complex between the products TiBr3 and HBr of the gas-phase TiBr4 + H abstraction reaction, doublet spin state / r2SCAN-D4//ωB97X-D3(BJ) (remark: not checked against measurements) / enthalpy at 298 K with respect to the infinitely separated reactants: -57.2 kJ/mol
entrance-channel complex for gas-phase formation of MoO2(SiCl2F)F from MoO2F2 and SiCl2 by insertion, S = 0 / ωB97M-V//ωB97X-D3(BJ) (remark: not checked against measurements) / enthalpy at 298 K with respect to the infinitely separated reactants: -45.1 kJ/mol
reactant complex of the gas-phase protolysis MoH2Cp2 + HI → MoHCp2I + H2, S = 0 / PBE0-D3(BJ)//ωB97X-D3(BJ) (remark: not checked against measurements) / enthalpy at 298 K with respect to the infinitely separated reactants: -38.2 kJ/mol
entrance-channel complex of the gas-phase RhCl3 + BH3 → RhHCl2 + BH2Cl exchange reaction, S = 0 / r2SCAN-D4//ωB97X-D3(BJ) (remark: not checked against measurements; a ground state's spin is unsure) / enthalpy at 298 K with respect to the infinitely separated reactants: -119.9 kJ/mol
the product complex of the gas-phase ligand exchange Zn(C2H5)2 + AlH3 → ZnH(C2H5) + AlH2(C2H5), singlet / PW6B95-D3(BJ)//ωB97X-D3(BJ) (remark: not checked against measurements) / enthalpy at 298 K with respect to the infinitely separated reactants: -127.2 kJ/mol
intermediate in the gas-phase formation of MoH(O)2I and BH2I from MoO2I2 and BH3 via ligand exchange, singlet, whose only reacting bonds are the old Mo-I and the new Mo-H, off the path / ωB97M-V//ωB97X-D3(BJ) (remark: not checked against measurements) / enthalpy at 298 K with respect to the infinitely separated reactants: -113.3 kJ/mol
reactant complex of the gas-phase reaction Ru(dmbd)(CO)2 + C6H5OH → RuH(OC6H5)(dmbd)(CO)2, singlet; second reactant: a molecular model of a phenolic hydroxyl; surface modeled: an oxidised carbon mask, or a resist; dmbd: 2,3-dimethylbutadiene / PBE0-D3(BJ)//ωB97X-D3(BJ) (remark: not checked against measurements) / enthalpy at 298 K with respect to the infinitely separated reactants: -69.9 kJ/mol
the reactant complex of the gas-phase reaction Ru(cyclo[CHCHCHCHN])(EtCp) + Si(OH)(OSiH3)3 → Ru(EtCp)(OH) + Si(OSiH3)3(cyclo[NCHCHCHCH]), singlet; second reactant: a molecular model of a lone silanol; surface modeled: silica / PBE0-D3(BJ)//ωB97X-D3(BJ) (remark: not checked against measurements) / enthalpy at 298 K with respect to the infinitely separated reactants: -62.9 kJ/mol